DFT results

Within RPBE//r2SCAN+rVV10, the reaction Ru(dmpd)2 → C14H21Ru* + H* (by C-H scission; Ru(dmpd)2 = bis(2,4-dimethylpentadienyl)ruthenium) on bare Cu(111) slab (1.48 nm² supercell) (remark: not checked against measurements) is found to have a final-state energy with products adsorbed, relative to reactants at infinite separation of 1.74 eV.

Within rev-vdW-DF2//r2SCAN+rVV10, the reaction Ge-H* + MoO2Cl2 → Ge-Cl* + MoHO2Cl on H-passivated Ge(100)-2×1 with each dimer atom bonded to one H (1.28 nm² supercell) (remark: not checked against measurements) is found to have a final-state energy with products adsorbed, relative to reactants at infinite separation of 0.21 eV, an energy of the separated products relative to the separated reactants of 0.61 eV and an E_des of the gaseous product of 0.40 eV.

Within r2SCAN+rVV10, the reaction C5H4N* + H2 → pyridine + H* at a full inhibitor layer of pyridine (bound by pyridine → C5H4N* + H*; 3.8 per nm²) on clean TiSi₂(001) with the C54 structure (1.57 nm² supercell) (remark: this method missed its lab check on layers' densities and losses; the slab has a lower form) is found to have a reaction energy including product desorption, relative to the separated reactants, with the surface annealed of 1.34 eV.

Within r2SCAN+rVV10, the reaction [C2H5O]* + Ru(tmm)(CO)3 → [C2H5O]Ru(tmm)(CO)2* + CO (Ru(tmm)(CO)3 = tricarbonyl(trimethylenemethane)ruthenium) at a full inhibitor layer of ethanol (bound by EtOH + OH* → C2H5O* + H2O; 4.5 per nm²), less one molecule per cell, on hydroxylated m-ZrO₂(1̄11), bridging OH coverage 4.5 nm⁻² (1.33 nm² supercell) (remark: not checked against measurements) is found to have a final-state energy with products adsorbed, relative to reactants at infinite separation of 0.73 eV and an energy of the separated products relative to the separated reactants of 0.80 eV.